| Crystal | Space group | Case | Theory | Remark | Result |
|---|---|---|---|---|---|
| amorphous In-Ga-Zn-O (In:Ga:Zn = 1:2:1) | - | In atom (with a share of the trapped electrons; neighbours O at 2.08, 2.19, 2.31 and 2.38 Å; nearest metal Ga at 2.71 Å; 3.11 Å from the defect) at an O vacancy holding one H (charge -1; as H on metal; the missing O was bonded to 1 In and 2 Ga; nearest metals Ga at 1.9 Å, In at 2.0 Å, Ga at 2.5 Å, Zn at 2.7 Å and In at 3.1 Å) | LAK ΔSCF on r2SCAN geometries | not checked against measurements; a learned potential made the glass; metals trap two of the electrons, and in HSE06 such forms are almost never as stable as charge +1; includes a lasting rearrangement of the glass; without the cell's charged background, about 0.2 eV higher per unit of positive charge | core-level In 3d binding-energy shift (relative to its element's mean in the defect-free film) -0.31 eV |
| hydroxylated wurtzite ZnO(0001), OH_br density = 5.6 nm⁻² (br = bridging) | - | reaction O-Sn(NMe2)3* + H2O → O-Sn(NMe2)2(OH)* + HNMe2 (co-reactant's ligand exchange; following O-H* + Sn(NMe2)4 → O-Sn(NMe2)3* + HNMe2; the grafted Sn is bonded to one O and one OH of the surface), 1.08 nm² supercell | RPBE//r2SCAN+rVV10 | r2SCAN+rVV10 missed its lab check on barriers; a higher saddle may lie on the way; the barrier may be largely the molecule's release from another site; the polar slab has an unscreened field | activation barrier (from the adsorbed state) 1.02 eV; transition-state energy (relative to the separated reactants) 0.40 eV; reverse barrier (from the adsorbed products) 1.08 eV |
| amorphous SiOCN network in which 11% of the atoms are hydrogen (simulation cell Si40O40N18C10H14) | - | reaction Si-N + HBr → Si-Br + H-N of one molecule with one Si-N bond, reaction at the bond whose TS lies lowest of those examined | r2SCAN on r2SCAN+rVV10 geometries | barely checked against measurements; the glass is a bond-switching model; probably about 0.2 eV too low, to judge by coupled cluster on molecules; the attacked bond doesn't fully break | activation barrier (from the molecule's lowest state beside the bond) 0.54 eV |
| V_N–2H complex near the Si3N4/Si(001) interface | - | a-Si3N4 side of interface 1, d = 3.7 Å | HSE06 | one site in one model; one charge is only metastable; the passivant doesn't stay bonded at the defect; this method missed its lab check | transition level above valence band of Si (+1/0) 1.77 eV |
| niobium trialuminide (NbAl3) | I4/mmm, tetragonal | substitutional La on the Al site, lowest-energy inequivalent site, rich limits bounded by the elemental phases or spontaneous vacancy formation, competing compounds not considered | optB86b-vdW on r2SCAN geometries | not checked against measurements | solution energy (Nb-rich, La from bulk La) 2.40 eV; solution energy (Al-rich, La from bulk La) 2.96 eV |
| orthorhombic PZO | - | C interstitial defect | HSE06 | - | distance from the C atom to its nearest neighbour, O (charge +4) 1.27 Å; distance from the C atom to its nearest neighbour, O (charge -2) 1.45 Å |
| Si0.5Ge0.5(100)-(2×1):F (one F per dimer atom) | - | etch step (*Ge)(*Si)GeF2 + HF(g) → (*Ge)GeF3 + *SiH (HF breaking the Ge-Si back bond; once the site has reacted with 1 F2), at the Ge initially bonded to F at 1.72 and 1.78 Å, Si at 2.40 Å and Ge at 2.43 Å, breaking its 2.40 Å bond, 1.22 nm² cell | HSE06-D3(BJ)//r2SCAN+rVV10 | its k-points omit Γ, so the gap may be too wide; one random arrangement of the alloy | calculated gap of the thin slab with its surface states (before the step) 1.91 eV; highest occupied level of the slab (before the step, relative to vacuum) -7.36 eV; lowest unoccupied level of the slab (before the step, relative to vacuum) -5.45 eV; calculated gap of the thin slab with its surface states (at the transition state) 1.67 eV; calculated gap of the thin slab with its surface states (with the products adsorbed) 2.04 eV |
| amorphous gallium zinc oxide with an atomic Ga:Zn ratio of 1:5 | - | O atom (of those within 4 Å) whose 1s level changes most at an O vacancy (charge +2) | HSE06 ΔSCF on r2SCAN geometries | not checked against measurements; a learned potential made the glass; without the cell's charged background, about 0.2 eV higher per unit of positive charge; some sites include a lasting rearrangement of the glass | core-level O 1s binding-energy shift (relative to its element's mean in the defect-free film, mean over 29 sites) 0.43 eV; core-level O 1s binding-energy shift (relative to its element's mean in the defect-free film, lowest of 29 sites) -0.92 eV; core-level O 1s binding-energy shift (relative to its element's mean in the defect-free film, highest of 29 sites) 1.34 eV; core-level O 1s binding-energy shift (relative to its element's mean in the defect-free film, mean over the 5 sites where it's bonded to 1 Ga and 2 Zn) 0.54 eV; core-level O 1s binding-energy shift (relative to its element's mean in the defect-free film, mean over the 12 sites where it's bonded to 1 Ga and 3 Zn) 0.53 eV; core-level O 1s binding-energy shift (relative to its element's mean in the defect-free film, mean over the 3 sites where it's bonded to 3 Zn) -0.63 eV |
| gallium(III) arsenide (GaAs) | - | As–Ga complex (As_{Ga}–Ga_{As}), charge -1, spin 1/2, about C3v symmetry, nucleus: As with 1 Ga at 2.49 Å and 3 As at 2.52 to 2.53 Å, part of the defect, 2.52 Å from the atom with the most spin | HSE06 | this charge is never the stable one | quadrupole coupling eQVzz/h of ⁷⁵As -186 MHz; field-gradient asymmetry η 0.00; net spin on the atom (in its Voronoi cell) 0.150 electrons; net s spin on the atom (in its PAW sphere) 0.084 electrons; net p spin on the atom (in its PAW sphere) 0.030 electrons; net d spin on the atom (in its PAW sphere) 0.002 electrons |
| monoclinic HfO2 | P21/c | S on O's site next to Sr on Hf's site, in its lowest form at each charge | r2SCAN | its two charges lie on unlike sites or axes; not checked against measurements | transition level above valence band (0/-2) 1.82 eV; pressure coefficient of the transition level's height above the valence band (0/-2) 7 meV/GPa; pressure coefficient of the transition level's depth below the conduction band (0/-2) -1 meV/GPa |
| near-interface C_Si defect in Al2O3/4H-SiC(0001) | - | Al2O3 on Si-face 4H-SiC(0001), interface 1, 3.4 Å deep in the 4H-SiC, site with 4 C neighbours | HSE06 | one site in one model; shallow levels aren't counted | stable charge across the gap of 4H-SiC 0.00 e |
| tetragonal PbTiO3 | P4mm | Ca on Ti's site | HSE06 | the host's gap is unsure | transition level above valence band (0/-2) 0.32 eV; transition level below conduction band (0/-2) 2.80 eV |
| amorphous In-Ga-Zn-O (In:Ga:Zn = 10:1:1) | - | H atom (of a hydroxyl; nearest O at 0.977 and 1.91 Å; its O has In at 2.23 Å (which has 6 O), In at 2.26 Å (6 O), In at 2.48 Å (6 O)) at interstitial H (charge -1; as a hydroxyl; nearest metals In at 2.4 Å, In at 2.7 Å, In at 2.8 Å, Ga at 2.9 Å and In at 3.4 Å) | LAK on r2SCAN geometries | such values missed their lab check, which had only other elements; a learned potential made the glass; the structure isn't a minimum in HSE06; it may ionize in a larger cell; metals trap two of the electrons, and in HSE06 such forms are almost never as stable as charge +1; includes a lasting rearrangement of the glass | quadrupole coupling C_Q of ²H 0.260 MHz; field-gradient asymmetry η 0.03 |
| amorphous Ga-Zn oxide (Ga:Zn = 1:2) | - | Ga atom (bonded to 5 O; to 6 O without the defect; 2.59 Å from the defect) at interstitial H (charge -1; as a hydroxyl; nearest metals Ga at 2.4 Å, Ga at 2.6 Å, Zn at 2.6 Å, Zn at 2.8 Å and Zn at 3.0 Å) | LAK on r2SCAN geometries | such values missed their lab check; a learned potential made the glass; metals trap two of the electrons, and in HSE06 such forms are almost never as stable as charge +1 | quadrupole coupling C_Q of ⁷¹Ga 12.4 MHz |
| sublimation Au3(C5HF6N2)3(s) → Au3(C5HF6N2)3(g) (C5HF6N2 has SMILES FC(F)(F)c1cc(C(F)(F)F)[n-]n1) | - | P-1 molecular crystal with 2 formula units in the primitive unit cell | PBE0-D4//rev-vdW-DF2 | the same calculation in rev-vdW-DF2 missed its lab check on differences between like compounds | static sublimation energy (no vibrations) 154.5 kJ/mol; sublimation enthalpy at 298 K (estimated as the static energy minus 2RT) 149.6 kJ/mol; D4 dispersion part of the static sublimation energy 189.2 kJ/mol |
| gallium(III) nitride (GaN) | - | As–B complex (As_{N}–B_{Ga}), charge +2, atom: As with 1 N at 2.10 Å, 1 B at 2.16 Å and 3 Ga at 2.30 to 2.49 Å, part of the defect | r2SCAN ΔSCF | such values missed their lab check | core-level As 3d binding-energy shift (relative to As on Ga's site at charge +2) -3.02 eV; initial-state part of the As 3d shift (relative to As on Ga's site at charge +2) -2.90 eV; final-state (screening) part of the As 3d shift (relative to As on Ga's site at charge +2) -0.12 eV |
| a-SrTiO3 | - | reaction Sr-O + H2 → Sr-H + H-O of one molecule with one Sr-O bond, site picked for a low product: 2.47 Å bond, attacked Sr coordinated by 8 O, leaving O coordinated by 1 Ti and 2 Sr at 102°, 117° to the bond | r2SCAN+rVV10 | a learned potential made the glass; other bonds change too; reducing the cations instead may be far more favourable; the attacked bond doesn't fully break; a higher saddle may lie on the way | zero-point correction to the transition-state energy (relative to the free gas and the empty glass) 0.10 eV |
| gaseous In2(dmae)2(Me)4 in the saturated vapor over solid In2(dmae)2(Me)4 | - | molecular crystal, space group Pna21 | PBE0-D4//rev-vdW-DF2 | the same calculation in rev-vdW-DF2 missed its lab check on differences between like compounds; melting and decomposition are ignored; this method overstates metal-organics' vapor pressures, on average over tenfold | mole fraction (at the temperature where the vapor pressure is 1 Torr) 1 |
| single Fe adatom at an A step (with a square microfacet) of Hf(0001) | - | - | transition-state theory on r2SCAN+rVV10 with PBEsol's prefactor | this method missed its lab check on barriers; functionals disagree on its spin; the slab's magnetism may be an artefact | rate per path of hopping on the terrace (25 °C) 1.2e+11 s⁻¹; rate per path of hopping on the terrace (100 °C) 2.7e+11 s⁻¹ |
| monolayer In2Se2Te in the α-In2Se3 structure with atomic sequence Se–In–Se–In–Te from bottom to top | - | the polar form is the one with its fourfold metal below, in a form with sixfold metals and the middle anion off-centre, on the polar form's lattice | PBEsol | not checked against measurements; rough, as the gap is nearly or fully closed; the gap closes away from the polar form, so it's sensitive to the k-mesh | energy relative to the polar form 54.67 meV per 5-atom cell |
| reaction RhF6* + H* → RhF5* + HF* on Si-terminated MnP-type RhSi(011) (axes b < a < c) precovered with 12.6 H per nm² | - | supercell area of 1.58 nm² | rev-vdW-DF2 | this method missed its lab check on clean surfaces' barriers; it may split as it lands; the layer rearranges into a higher form than its reference, and a lower one may exist; only an estimate, as no saddle converged | activation barrier from the separately adsorbed reactants 1.40 eV |
| amorphous HfOF2 | - | reaction Hf(acac)4* → Hf vacancy + Hf(acac)4(g) at a top Hf atom (originally bonded to 6 F), 1.39 nm² supercell | HSE06-D3(BJ)//r2SCAN+rVV10 | not checked against measurements; a state may be metastable; crowded by its periodic images; one site of one small amorphous model | desorption energy of the etch product 3.05 eV |
| amorphous indium zinc oxide with an atomic In:Zn ratio of 1:3 | - | O atom (bonded to 1 In and 3 Zn; 2.44 Å from the defect) at interstitial H (charge -1; as a hydroxyl; nearest metals Zn at 2.4 Å, Zn at 2.4 Å, Zn at 2.7 Å, Zn at 2.8 Å and Zn at 2.9 Å) | HSE06 on r2SCAN geometries | such values missed their lab check; a learned potential made the glass; it may ionize in a larger cell; metals trap two of the electrons, and in HSE06 such forms are almost never as stable as charge +1; includes a lasting rearrangement of the glass | quadrupole coupling C_Q of ¹⁷O -3.23 MHz |
| wurtzite AlN with Ca on 16.7% of the cation sites and Ti on 16.7% of the cation sites | - | (0001) film at +3% biaxial strain, one quasi-random Al32Ca8Ti8N48 cell, uniform polarization reversal through the layered hexagonal structure | LDA | the same calculation in r2SCAN+rVV10 missed its lab check; real films switch at far lower fields | intrinsic coercive field from the path's steepest slope (forward) 14.1 MV/cm; intrinsic coercive field from the path's steepest slope (backward) 12.9 MV/cm |